Relaxed structures from a DFT study of Pt on W's site at the 1/2⟨111⟩ 71° mixed dislocation in W (Im-3m)

They can include metastable forms and reference structures, such as a clean host or a free molecule. Learned potentials proposed many of the starting structures, and made any amorphous part.

The defect in the dipole's cell (PtW608), relaxed in PBEsol with the first 414 atoms held:
609
Lattice="37.532 0 -0.4553 1.2473 31.2353 0.4388 0 0 8.1959" pbc="T T T"
W 36.922 8.81 -0.157
W 33.022 10.916 -0.154
W 36.726 13.341 -0.213
W 25.342 1.913 -0.13
W 33.29 2.059 -0.055
W 29.279 4.149 -0.1
W 21.42 4.219 -0.142
W 37.208 4.397 -0.07
W 25.363 6.362 -0.116
W 33.159 6.452 -0.11
W 17.566 6.561 -0.118
W 29.231 8.595 -0.12
W 21.526 8.669 -0.101
W 25.385 10.83 -0.106
W 17.797 11.057 -0.054
W 37.399 0.061 0.01
W 13.908 8.953 -0.039
W 6.756 9.249 0.12
W 10.371 11.446 0.058
W 6.653 13.708 0.131
W 2.994 11.273 0.212
W 3.523 6.744 0.343
W 3.838 2.419 0.469
W 7.911 0.322 0.568
W 7.907 4.784 0.565
W 15.943 0.062 0.672
W 20.04 2.066 0.737
W 11.978 2.424 0.666
W 35.546 11.012 0.735
W 27.98 1.911 0.811
W 24.043 4.155 0.781
W 31.907 4.207 0.823
W 16.131 4.413 0.751
W 27.957 6.356 0.797
W 20.171 6.474 0.792
W 35.771 6.537 0.798
W 12.288 6.76 0.789
W 24.091 8.611 0.802
W 31.803 8.641 0.783
W 16.423 8.842 0.838
W 27.934 10.818 0.79
W 20.313 10.959 0.836
W 35.968 2.169 0.872
W 12.826 11.303 0.92
W 16.62 13.393 0.892
W 9.076 9.259 1.008
W 9.16 13.718 0.997
W 12.926 15.843 0.955
W 9.161 18.182 1.005
W 5.337 20.39 1.029
W 12.977 20.359 0.983
W 1.452 22.523 1.033
W 9.16 22.655 1.008
W 13.052 24.835 1.013
W 5.264 24.85 1.003
W 1.271 26.945 0.972
W 9.16 27.111 1.008
W 5.193 29.272 0.968
W 13.122 29.267 1.047
W 5.451 11.428 1.072
W 1.678 13.475 1.123
W 5.385 15.907 1.051
W 1.591 18.018 1.079
W 1.912 8.925 1.174
W 2.36 4.516 1.311
W 6.277 6.861 1.318
W 33.258 31.059 1.315
W 2.561 0.18 1.399
W 6.558 2.53 1.437
W 37.383 29.07 1.386
W 10.575 0.283 1.526
W 37.806 20.226 1.523
W 37.581 24.701 1.46
W 14.682 2.297 1.61
W 10.719 4.663 1.593
W 34.229 13.221 1.635
W 37.92 15.684 1.569
W 22.698 1.971 1.667
W 30.627 1.967 1.747
W 26.66 4.128 1.707
W 18.784 4.309 1.671
W 34.549 4.293 1.742
W 22.768 6.404 1.702
W 30.556 6.389 1.712
W 14.949 6.658 1.708
W 26.66 8.584 1.707
W 18.968 8.748 1.732
W 34.368 8.715 1.682
W 30.483 10.849 1.685
W 22.843 10.88 1.731
W 11.452 9.096 1.848
W 15.3 11.17 1.795
W 19.111 13.28 1.779
W 15.421 15.735 1.838
W 7.911 11.514 1.931
W 11.654 13.638 1.864
W 7.902 15.95 1.929
W 11.69 18.141 1.892
W 15.507 20.279 1.878
W 7.886 20.421 1.924
W 4.017 22.598 1.932
W 11.729 22.629 1.912
W 15.649 24.765 1.923
W 7.863 24.883 1.917
W 3.912 27.032 1.891
W 11.777 27.084 1.933
W 7.839 29.327 1.903
W 4.376 9.074 2.019
W 4.16 13.613 1.998
W 4.102 18.114 1.963
W 15.78 29.173 1.978
W 19.877 31.177 2.043
W 0.517 11.131 2.072
W 0.861 6.637 2.158
W 35.952 31.177 2.249
W 5.245 0.282 2.342
W 1.129 2.289 2.257
W 5.096 4.655 2.27
W 9.261 2.533 2.429
W 13.256 0.18 2.469
W 17.369 2.176 2.541
W 9.531 6.867 2.54
W 36.726 13.341 2.519
W 25.342 1.913 2.602
W 29.279 4.149 2.632
W 21.42 4.219 2.59
W 13.451 4.529 2.555
W 25.363 6.362 2.616
W 33.159 6.452 2.622
W 17.566 6.561 2.614
W 29.231 8.595 2.612
W 21.526 8.669 2.631
W 36.922 8.81 2.575
W 25.385 10.83 2.626
W 33.022 10.916 2.578
W 37.399 0.061 2.742
W 33.29 2.059 2.677
W 37.208 4.397 2.662
W 13.908 8.953 2.693
W 17.797 11.057 2.678
W 14.137 13.515 2.74
W 10.371 11.446 2.79
W 10.42 15.925 2.807
W 14.206 18.062 2.78
W 6.628 18.173 2.849
W 10.435 20.409 2.82
W 6.588 22.644 2.835
W 14.294 22.57 2.815
W 2.66 24.786 2.824
W 10.456 24.877 2.831
W 6.541 27.09 2.815
W 2.529 29.18 2.769
W 10.478 29.326 2.844
W 6.756 9.249 2.852
W 2.994 11.273 2.944
W 6.653 13.708 2.863
W 2.88 15.809 2.904
W 2.798 20.323 2.869
W 14.401 27.02 2.856
W 3.523 6.744 3.075
W 3.838 2.419 3.201
W 7.911 0.322 3.3
W 7.907 4.784 3.297
W 15.943 0.062 3.404
W 11.978 2.424 3.398
W 27.98 1.911 3.543
W 20.04 2.066 3.469
W 24.043 4.155 3.513
W 16.131 4.413 3.483
W 27.957 6.356 3.529
W 20.171 6.474 3.524
W 35.771 6.537 3.53
W 12.288 6.76 3.521
W 24.091 8.611 3.534
W 31.803 8.641 3.515
W 27.934 10.818 3.522
W 35.546 11.012 3.467
W 35.968 2.169 3.604
W 31.907 4.207 3.555
W 16.423 8.842 3.57
W 20.313 10.959 3.568
W 16.62 13.393 3.624
W 9.076 9.259 3.741
W 12.826 11.303 3.652
W 9.16 13.718 3.729
W 12.926 15.843 3.687
W 9.161 18.182 3.737
W 12.977 20.359 3.715
W 9.16 22.655 3.74
W 13.052 24.835 3.745
W 5.264 24.85 3.735
W 1.271 26.945 3.704
W 9.16 27.111 3.74
W 5.193 29.272 3.7
W 5.451 11.428 3.804
W 5.385 15.907 3.783
W 1.591 18.018 3.811
W 5.337 20.39 3.761
W 1.452 22.523 3.765
W 13.122 29.267 3.779
W 1.912 8.925 3.906
W 1.678 13.475 3.855
W 2.36 4.516 4.043
W 6.277 6.861 4.05
W 33.258 31.059 4.047
W 2.561 0.18 4.131
W 37.383 29.07 4.118
W 6.558 2.53 4.169
W 37.581 24.701 4.192
W 10.576 0.283 4.258
W 14.682 2.297 4.342
W 10.719 4.663 4.325
W 37.92 15.684 4.301
W 37.806 20.226 4.255
W 22.698 1.971 4.399
W 26.66 4.128 4.439
W 18.784 4.309 4.403
W 22.768 6.404 4.434
W 30.556 6.389 4.444
W 14.949 6.658 4.44
W 26.66 8.584 4.439
W 34.368 8.715 4.414
W 30.483 10.849 4.417
W 34.229 13.221 4.367
W 30.627 1.967 4.479
W 34.549 4.293 4.474
W 18.968 8.748 4.464
W 22.843 10.88 4.463
W 15.3 11.17 4.526
W 19.111 13.28 4.511
W 11.452 9.096 4.58
W 11.655 13.638 4.596
W 15.421 15.735 4.57
W 11.69 18.141 4.624
W 15.507 20.279 4.61
W 11.729 22.629 4.644
W 7.863 24.883 4.649
W 3.912 27.032 4.623
W 7.839 29.327 4.635
W 7.911 11.514 4.663
W 4.16 13.613 4.73
W 7.902 15.95 4.661
W 4.102 18.114 4.695
W 7.886 20.421 4.656
W 4.017 22.598 4.664
W 15.649 24.765 4.655
W 11.777 27.084 4.665
W 15.78 29.173 4.71
W 4.376 9.074 4.751
W 0.517 11.131 4.804
W 19.877 31.177 4.775
W 0.861 6.637 4.89
W 1.129 2.289 4.989
W 5.096 4.655 5.002
W 35.952 31.177 4.981
W 5.245 0.282 5.074
W 13.256 0.18 5.201
W 9.261 2.533 5.161
W 25.342 1.913 5.334
W 17.369 2.176 5.273
W 21.42 4.219 5.322
W 13.451 4.529 5.287
W 25.363 6.362 5.348
W 17.566 6.561 5.346
W 9.53 6.866 5.272
W 29.231 8.595 5.344
W 36.922 8.81 5.307
W 33.022 10.916 5.31
W 36.726 13.341 5.251
W 33.29 2.059 5.409
W 29.279 4.149 5.364
W 37.207 4.397 5.394
W 33.159 6.452 5.354
W 21.526 8.669 5.363
W 13.908 8.953 5.425
W 25.385 10.83 5.358
W 17.797 11.057 5.41
W 37.399 0.061 5.474
W 10.371 11.446 5.522
W 14.137 13.515 5.472
W 10.42 15.925 5.539
W 14.206 18.062 5.511
W 14.294 22.57 5.547
W 6.541 27.09 5.547
W 2.529 29.18 5.501
W 6.756 9.249 5.584
W 6.653 13.708 5.595
W 2.88 15.809 5.636
W 6.628 18.173 5.581
W 2.798 20.323 5.601
W 10.435 20.409 5.552
W 6.588 22.644 5.567
W 2.66 24.786 5.556
W 10.456 24.877 5.563
W 14.401 27.02 5.588
W 10.478 29.326 5.576
W 2.994 11.273 5.676
W 3.523 6.744 5.807
W 3.838 2.419 5.933
W 7.911 0.322 6.032
W 7.907 4.784 6.029
W 15.943 0.062 6.136
W 11.978 2.424 6.13
W 20.04 2.066 6.201
W 24.043 4.155 6.245
W 16.131 4.413 6.215
W 31.803 8.641 6.246
W 35.546 11.012 6.199
W 27.98 1.911 6.275
W 35.968 2.169 6.336
W 31.907 4.207 6.287
W 27.957 6.356 6.261
W 20.171 6.474 6.256
W 35.771 6.537 6.262
W 12.288 6.76 6.253
W 24.091 8.611 6.266
W 16.423 8.842 6.302
W 27.934 10.818 6.254
W 20.313 10.959 6.3
W 12.826 11.303 6.384
W 16.62 13.393 6.356
W 12.926 15.843 6.419
W 12.977 20.359 6.447
W 1.271 26.945 6.436
W 5.193 29.272 6.432
W 9.076 9.26 6.472
W 5.451 11.428 6.536
W 9.16 13.718 6.46
W 5.385 15.907 6.515
W 1.591 18.018 6.543
W 9.161 18.182 6.469
W 5.337 20.39 6.493
W 1.452 22.523 6.497
W 9.16 22.655 6.472
W 13.052 24.835 6.477
W 5.264 24.85 6.467
W 9.16 27.111 6.472
W 13.122 29.267 6.511
W 1.912 8.925 6.638
W 1.678 13.475 6.587
W 2.36 4.516 6.775
W 6.277 6.861 6.782
W 33.258 31.059 6.779
W 2.561 0.18 6.863
W 6.558 2.53 6.901
W 37.581 24.701 6.924
W 37.383 29.07 6.85
W 10.575 0.283 6.99
W 37.92 15.684 7.033
W 37.806 20.226 6.987
W 22.698 1.971 7.132
W 14.682 2.297 7.074
W 18.784 4.309 7.135
W 10.719 4.663 7.057
W 34.368 8.715 7.146
W 30.483 10.849 7.149
W 34.229 13.221 7.099
W 30.627 1.967 7.211
W 26.66 4.128 7.171
W 34.549 4.293 7.206
W 22.768 6.404 7.166
W 30.556 6.389 7.176
W 14.949 6.658 7.172
W 26.66 8.584 7.171
W 18.968 8.748 7.196
W 22.843 10.88 7.195
W 19.111 13.28 7.243
W 11.452 9.096 7.312
W 15.3 11.17 7.259
W 11.654 13.638 7.328
W 15.421 15.735 7.302
W 15.507 20.279 7.342
W 7.911 11.514 7.395
W 7.902 15.95 7.393
W 4.102 18.114 7.427
W 11.69 18.141 7.356
W 7.886 20.421 7.388
W 4.017 22.598 7.396
W 11.729 22.629 7.376
W 15.649 24.765 7.387
W 7.863 24.883 7.381
W 3.912 27.032 7.355
W 11.777 27.084 7.397
W 15.78 29.173 7.442
W 7.839 29.327 7.367
W 4.376 9.074 7.483
W 0.517 11.131 7.536
W 4.16 13.613 7.462
W 19.877 31.177 7.507
W 0.861 6.637 7.622
W 1.129 2.289 7.721
W 5.096 4.655 7.734
W 35.952 31.177 7.713
W 5.245 0.282 7.806
W 13.256 0.18 7.933
W 9.261 2.532 7.893
W 17.369 2.176 8.005
W 13.451 4.529 8.019
W 9.531 6.866 8.004
W 14.137 13.515 8.204
W 14.206 18.062 8.244
W 2.529 29.18 8.234
W 10.42 15.925 8.271
W 6.628 18.173 8.313
W 2.798 20.323 8.333
W 10.435 20.409 8.284
W 6.588 22.644 8.299
W 14.294 22.57 8.279
W 2.66 24.786 8.288
W 10.456 24.877 8.295
W 14.401 27.02 8.32
W 6.541 27.09 8.279
W 10.478 29.326 8.308
W 2.88 15.809 8.368
W 29.192 13.067 -0.137
W 21.614 13.177 -0.068
W 22.385 26.698 0.16
W 22.568 31.053 0.246
W 26.421 24.384 0.271
W 26.566 28.703 0.297
W 30.576 30.959 0.375
W 30.733 26.591 0.46
W 34.694 28.952 0.458
W 35.3 20.11 0.643
W 34.962 24.603 0.557
W 35.431 15.556 0.689
W 31.655 17.635 0.716
W 31.428 22.177 0.694
W 24.13 13.096 0.82
W 31.717 13.127 0.75
W 27.919 15.291 0.783
W 24.16 17.589 0.844
W 27.895 19.738 0.766
W 24.385 22.131 0.802
W 20.397 15.501 0.873
W 16.708 17.959 0.933
W 20.52 20.067 0.911
W 16.852 22.492 0.98
W 20.883 24.578 1
W 17.039 26.93 1.042
W 25.118 26.563 1.136
W 21.144 28.937 1.106
W 25.246 30.954 1.193
W 29.269 28.713 1.288
W 29.537 24.382 1.417
W 33.464 26.725 1.408
W 33.898 22.317 1.542
W 34.138 17.769 1.591
W 30.359 19.825 1.64
W 26.659 13.058 1.708
W 30.435 15.336 1.661
W 26.661 17.525 1.709
W 26.731 21.994 1.697
W 22.893 15.392 1.756
W 19.2 17.844 1.817
W 22.991 19.933 1.778
W 19.395 22.396 1.868
W 23.554 24.469 1.922
W 19.696 26.823 1.961
W 23.851 28.805 2.057
W 27.931 26.467 2.177
W 27.909 30.917 2.151
W 36.145 26.842 2.331
W 31.986 28.823 2.251
W 36.429 22.428 2.416
W 32.299 24.494 2.377
W 32.939 15.434 2.541
W 36.624 17.899 2.472
W 32.816 19.976 2.502
W 29.191 13.067 2.596
W 25.399 15.311 2.636
W 29.161 17.543 2.576
W 25.444 19.789 2.642
W 29.039 21.987 2.609
W 21.614 13.176 2.664
W 17.909 15.619 2.722
W 21.682 17.718 2.698
W 21.918 22.282 2.727
W 18.022 20.182 2.763
W 18.258 24.678 2.828
W 22.383 26.7 2.892
W 18.455 29.061 2.905
W 26.345 24.385 2.967
W 26.565 28.704 3.029
W 22.567 31.054 2.978
W 30.576 30.959 3.107
W 30.729 26.585 3.19
W 34.693 28.951 3.19
W 34.961 24.602 3.289
W 35.431 15.556 3.421
W 31.654 17.634 3.447
W 35.298 20.109 3.375
W 31.422 22.174 3.435
W 31.717 13.127 3.482
W 27.919 15.29 3.513
W 27.899 19.732 3.508
W 24.131 13.098 3.552
W 20.398 15.503 3.605
W 24.167 17.604 3.576
W 20.517 20.067 3.642
W 24.36 22.126 3.56
W 16.709 17.959 3.665
W 16.851 22.491 3.711
W 20.879 24.579 3.732
W 17.039 26.93 3.774
W 21.145 28.936 3.838
W 25.126 26.562 3.878
W 25.247 30.954 3.925
W 29.266 28.71 4.02
W 33.465 26.725 4.138
W 29.557 24.375 4.152
W 34.136 17.768 4.323
W 33.902 22.315 4.271
W 26.659 13.057 4.44
W 30.435 15.335 4.392
W 26.658 17.522 4.442
W 30.355 19.826 4.378
W 26.708 21.964 4.415
W 22.893 15.392 4.487
W 19.199 17.845 4.549
W 22.986 19.927 4.509
W 19.395 22.396 4.597
W 23.552 24.479 4.652
W 19.696 26.824 4.694
W 23.85 28.807 4.789
W 27.925 26.447 4.91
W 27.91 30.915 4.883
W 31.985 28.824 4.981
W 36.428 22.428 5.148
W 32.307 24.496 5.107
W 36.146 26.842 5.063
W 36.625 17.899 5.204
W 32.814 19.974 5.235
W 29.192 13.067 5.327
W 32.939 15.434 5.273
W 29.167 17.529 5.308
W 21.614 13.177 5.397
W 25.4 15.313 5.367
W 21.681 17.719 5.43
W 25.444 19.795 5.39
W 29.012 22.004 5.364
W 17.909 15.619 5.454
W 18.02 20.182 5.495
W 21.894 22.281 5.463
W 18.256 24.678 5.561
W 22.386 26.699 5.628
W 18.455 29.061 5.637
W 26.344 24.319 5.699
W 22.567 31.056 5.71
W 26.567 28.7 5.762
W 30.575 30.959 5.839
W 30.739 26.594 5.917
W 34.694 28.951 5.922
W 34.961 24.602 6.021
W 35.298 20.109 6.106
W 31.717 13.127 6.214
W 27.918 15.29 6.246
W 35.431 15.556 6.152
W 31.655 17.638 6.181
W 27.904 19.71 6.234
W 31.423 22.176 6.159
W 24.131 13.097 6.284
W 20.398 15.503 6.337
W 24.163 17.597 6.304
W 24.319 22.139 6.27
W 16.708 17.959 6.397
W 20.516 20.065 6.374
W 16.853 22.491 6.444
W 20.877 24.581 6.465
W 17.039 26.93 6.506
W 25.133 26.546 6.609
W 21.145 28.937 6.57
W 25.247 30.953 6.657
W 29.268 28.712 6.751
W 29.603 24.391 6.877
W 33.466 26.726 6.871
W 33.9 22.316 7.003
W 30.435 15.335 7.124
W 34.138 17.768 7.055
W 30.35 19.833 7.112
Pt 26.7 21.984 7.148
W 26.66 13.058 7.172
W 22.892 15.391 7.219
W 26.658 17.518 7.175
W 22.99 19.931 7.241
W 19.198 17.844 7.281
W 19.396 22.396 7.333
W 23.556 24.462 7.385
W 19.696 26.825 7.426
W 23.85 28.807 7.518
W 27.941 26.456 7.634
W 27.91 30.917 7.615
W 31.986 28.824 7.714
W 32.311 24.5 7.844
W 36.146 26.842 7.795
W 36.624 17.898 7.936
W 36.426 22.428 7.88
W 32.938 15.434 8.004
W 29.165 17.537 8.044
W 32.816 19.973 7.966
W 25.401 15.312 8.1
W 25.436 19.777 8.116
W 29.05 22.026 8.075
W 17.909 15.619 8.186
W 21.682 17.722 8.161
W 18.022 20.182 8.228
W 21.909 22.281 8.199
W 18.257 24.678 8.292
W 18.454 29.061 8.369
